Computed values

amorphous mixed oxide of indium, gallium and zinc in the atomic proportions 10:1:1, In atom (bonded to 6 O; to 5 O without the defect; 2.84 Å from the defect) at an O vacancy holding two H (charge +2; as one H on metal and a hydroxyl; the missing O was bonded to 2 In and 1 Ga; nearest metals Ga at 1.8 Å, In at 2.0 Å, In at 2.3 Å, In at 3.2 Å and In at 3.5 Å); HSE06 on r²SCAN geometries (remark: such values missed their lab check, which had only other elements; a learned potential made the glass); quadrupole coupling C_Q of ¹¹⁵In: -210 MHz
indium gallium oxide (amorphous, 2 In per 1 Ga), In atom (bonded to 5 O; to 6 O without the defect; 2.62 Å from the defect) at an O vacancy holding one H (charge +1; as H on metal; the missing O was bonded to 1 In and 2 Ga; nearest metals Ga at 1.8 Å, Ga at 2.0 Å, In at 2.6 Å, In at 3.3 Å and In at 3.3 Å); HSE06 on r²SCAN geometries (remark: such values missed their lab check, which had only other elements; a learned potential made the glass); quadrupole coupling C_Q of ¹¹⁵In: 174 MHz
indium zinc oxide (amorphous, 5 In per 1 Zn), In atom (neighbours O at 2.05, 2.07 and 2.18 Å; H at 1.86 and 1.88 Å; nearest metal In at 3.27 Å; 1.78 Å from the defect) at an O vacancy holding two H (charge 0; as two H on metals; the missing O was bonded to 3 In; nearest metals In at 1.8 Å, In at 2.2 Å, In at 2.3 Å, In at 3.1 Å and In at 3.3 Å); HSE06 on r²SCAN geometries (remark: such values missed their lab check, which had only other elements; a learned potential made the glass; includes a lasting rearrangement of the glass); quadrupole coupling C_Q of ¹¹⁵In: 195 MHz; field-gradient asymmetry η: 0.20
amorphous In-Ga-Zn oxide (In:Ga:Zn = 3:2:1), In atom (neighbours O at 2.05, 2.22, 2.24, 2.38 and 2.42 Å; H at 1.80 Å; nearest metal Zn at 2.86 Å; 1.8 Å from the defect) at interstitial H (charge -1; as H on metal; nearest metals In at 1.8 Å, Ga at 2.4 Å, Ga at 2.9 Å, In at 2.9 Å and Zn at 3.0 Å); LAK on r²SCAN geometries (remark: such values missed their lab check, which had only other elements; a learned potential made the glass; usually not the lowest form at this charge); quadrupole coupling C_Q of ¹¹⁵In: -442 MHz; field-gradient asymmetry η: 0.41
indium zinc oxide (amorphous, 2 In per 1 Zn), In atom (bonded to 6 O; 2.95 Å from the defect) at interstitial H (charge -1; as a hydroxyl; nearest metals In at 2.2 Å, In at 2.5 Å, Zn at 2.5 Å, In at 2.9 Å and Zn at 3.2 Å); LAK on r²SCAN geometries (remark: such values missed their lab check, which had only other elements; a learned potential made the glass; it may ionize in a larger cell; metals trap two of the electrons, and in HSE06 such forms are almost never as stable as charge +1); quadrupole coupling C_Q of ¹¹⁵In: -220 MHz
amorphous In2O3, In atom (bonded to 6 O at 2.07 to 2.34 Å), defect-free, quenched sample 6; HSE06 on r²SCAN geometries (remark: such values missed their lab check, which had only other elements; a learned potential made the glass); quadrupole coupling C_Q of ¹¹⁵In: 193 MHz
amorphous mixed oxide of indium, gallium and zinc in the atomic proportions 4:1:1, In atom (bonded to 5 O; to 6 O without the defect; 2.51 Å from the defect) at an O vacancy (charge +2; the missing O was bonded to 4 In; nearest metals In at 2.2 Å, In at 2.5 Å, In at 2.5 Å, In at 2.6 Å and In at 3.1 Å); r²SCAN (remark: such values missed their lab check, which had only other elements; a learned potential made the glass); quadrupole coupling C_Q of ¹¹⁵In: 195 MHz; field-gradient asymmetry η: 0.42
amorphous mixed oxide of indium, gallium and zinc in the atomic proportions 1:2:1, In atom (bonded to 6 O; 3.34 Å from the defect) at interstitial H (charge -1; as H on metal; nearest metals Zn at 1.6 Å, Zn at 1.8 Å, Zn at 2.9 Å, In at 3.3 Å and Ga at 3.5 Å); r²SCAN (remark: such values missed their lab check, which had only other elements; a learned potential made the glass; usually not the lowest form at this charge; includes a lasting rearrangement of the glass); quadrupole coupling C_Q of ¹¹⁵In: -279 MHz; field-gradient asymmetry η: 0.36
indium gallium oxide (amorphous, 1 In per 1 Ga), In atom (with a share of the trapped electrons; neighbours O at 2.14, 2.18, 2.20 and 2.51 Å; nearest metal Ga at 2.67 Å; 1.65 Å from the defect) at an O vacancy (charge 0; the missing O was bonded to 1 In and 2 Ga; nearest metals Ga at 1.5 Å, In at 1.6 Å, Ga at 2.6 Å, Ga at 3.3 Å and In at 3.4 Å); LAK on r²SCAN geometries (remark: such values missed their lab check, which had only other elements; a learned potential made the glass); quadrupole coupling C_Q of ¹¹⁵In: -292 MHz; field-gradient asymmetry η: 0.83
amorphous mixed oxide of indium, gallium and zinc in the atomic proportions 2:1:2, In atom (bonded to 5 O; 3.70 Å from the defect) at an O vacancy (charge 0; the missing O was bonded to 2 In, 1 Ga and 1 Zn; nearest metals Zn at 1.5 Å, Ga at 1.6 Å, In at 2.7 Å, In at 2.7 Å and Zn at 3.2 Å); r²SCAN (remark: such values missed their lab check, which had only other elements; a learned potential made the glass); quadrupole coupling C_Q of ¹¹⁵In: 205 MHz; field-gradient asymmetry η: 0.79
indium gallium oxide (amorphous, 3 In per 1 Ga), In atom (bonded to 5 O; 3.79 Å from the defect) at interstitial H (charge +1; as a hydroxyl; nearest metals Ga at 2.4 Å, In at 2.6 Å, In at 2.7 Å, In at 2.9 Å and In at 3.1 Å); HSE06 on r²SCAN geometries (remark: such values missed their lab check, which had only other elements; a learned potential made the glass); quadrupole coupling C_Q of ¹¹⁵In: -128 MHz
amorphous mixed oxide of indium, gallium and zinc in the atomic proportions 2:3:1, In atom (bonded to 6 O; 3.66 Å from the defect) at interstitial H (charge -1; as a hydroxyl; nearest metals Ga at 2.5 Å, In at 2.7 Å, In at 2.8 Å, In at 3.0 Å and Ga at 3.0 Å); LAK on r²SCAN geometries (remark: such values missed their lab check, which had only other elements; a learned potential made the glass; it may ionize in a larger cell; metals trap two of the electrons, and in HSE06 such forms are almost never as stable as charge +1); quadrupole coupling C_Q of ¹¹⁵In: -156 MHz
amorphous In-Ga oxide (In:Ga = 1:2), In atom (bonded to 6 O; to 5 O without the defect; 3.99 Å from the defect) at an O vacancy holding one H (charge -1; as H on metal; the missing O was bonded to 3 In and 1 Ga; nearest metals Ga at 1.8 Å, In at 2.2 Å, In at 2.4 Å, In at 2.7 Å and Ga at 2.8 Å); LAK on r²SCAN geometries (remark: such values missed their lab check, which had only other elements; a learned potential made the glass; metals trap two of the electrons, and in HSE06 such forms are almost never as stable as charge +1; includes a lasting rearrangement of the glass); quadrupole coupling C_Q of ¹¹⁵In: 76 MHz
indium zinc oxide (amorphous, 1 In per 2 Zn), In atom (bonded to 5 O; 3.11 Å from the defect) at interstitial H (charge -1; as a hydroxyl; nearest metals Zn at 2.5 Å, In at 2.8 Å, Zn at 2.9 Å, Zn at 3.1 Å and In at 3.1 Å); HSE06 on r²SCAN geometries (remark: such values missed their lab check, which had only other elements; a learned potential made the glass; it may ionize in a larger cell; metals trap two of the electrons, and in HSE06 such forms are almost never as stable as charge +1); quadrupole coupling C_Q of ¹¹⁵In: 87 MHz
indium zinc oxide (amorphous, 1 In per 3 Zn), In atom (bonded to 6 O; 3.16 Å from the defect) at interstitial H (charge -1; as H on metal; nearest metals Zn at 1.6 Å, In at 1.9 Å, Zn at 2.7 Å, Zn at 3.0 Å and Zn at 3.1 Å); HSE06 on r²SCAN geometries (remark: such values missed their lab check, which had only other elements; a learned potential made the glass; usually not the lowest form at this charge; the sign means little, as η is near 1); quadrupole coupling C_Q of ¹¹⁵In: -210 MHz
amorphous mixed oxide of indium, gallium and zinc in the atomic proportions 2:1:3, In atom (bonded to 6 O; 3.94 Å from the defect) at interstitial H (charge -1; as H on metal; nearest metals Zn at 1.7 Å, Zn at 1.8 Å, Zn at 1.9 Å, Ga at 3.5 Å and In at 3.5 Å); r²SCAN (remark: such values missed their lab check, which had only other elements; a learned potential made the glass; usually not the lowest form at this charge; includes a lasting rearrangement of the glass); quadrupole coupling C_Q of ¹¹⁵In: 174 MHz; field-gradient asymmetry η: 0.16
amorphous mixed oxide of indium, gallium and zinc in the atomic proportions 3:1:1, In atom (bonded to 6 O; 3.67 Å from the defect) at an O vacancy holding two H (charge 0; as two H on metals; the missing O was bonded to 4 In; nearest metals In at 2.1 Å, In at 2.2 Å, In at 2.4 Å, In at 2.6 Å and In at 3.8 Å); r²SCAN (remark: such values missed their lab check, which had only other elements; a learned potential made the glass; the structure isn't a minimum in HSE06); quadrupole coupling C_Q of ¹¹⁵In: -206 MHz; field-gradient asymmetry η: 0.78
amorphous mixed oxide of indium, gallium and zinc in the atomic proportions 3:1:2, In atom (bonded to 5 O; 2.76 Å from the defect) at interstitial H (charge -1; as a hydroxyl; nearest metals Zn at 2.6 Å, In at 2.8 Å, Ga at 2.8 Å, In at 2.8 Å and Zn at 2.9 Å); LAK on r²SCAN geometries (remark: such values missed their lab check, which had only other elements; a learned potential made the glass; it may ionize in a larger cell; metals trap two of the electrons, and in HSE06 such forms are almost never as stable as charge +1); quadrupole coupling C_Q of ¹¹⁵In: -119 MHz
amorphous mixed oxide of indium, gallium and zinc in the atomic proportions 5:1:6, In atom (with a share of the trapped electrons; neighbours O at 2.10, 2.15, 2.18 and 2.58 Å; nearest metal Zn at 2.65 Å; 4.13 Å from the defect) at interstitial H (charge -1; as a hydroxyl; nearest metals Zn at 2.5 Å, Zn at 2.6 Å, Ga at 2.6 Å, Zn at 2.7 Å and Zn at 3.0 Å); LAK on r²SCAN geometries (remark: such values missed their lab check, which had only other elements; a learned potential made the glass; it may ionize in a larger cell; metals trap two of the electrons, and in HSE06 such forms are almost never as stable as charge +1; includes a lasting rearrangement of the glass); quadrupole coupling C_Q of ¹¹⁵In: -286 MHz; field-gradient asymmetry η: 0.61
amorphous In-Ga-Zn oxide (In:Ga:Zn = 5:1:3), In atom (bonded to 6 O; 3.71 Å from the defect) at an O vacancy with one H 2.4 Å away (charge -1; as H on metal; the missing O was bonded to 2 In, 1 Ga and 1 Zn; the metals nearest to the vacant site are In at 1.5 Å, In at 1.8 Å, Zn at 2.6 Å, Ga at 2.9 Å and Zn at 3.7 Å); HSE06 on r²SCAN geometries (remark: such values missed their lab check, which had only other elements; a learned potential made the glass; it may ionize in a larger cell; metals trap two of the electrons, and in HSE06 such forms are almost never as stable as charge +1); quadrupole coupling C_Q of ¹¹⁵In: 134 MHz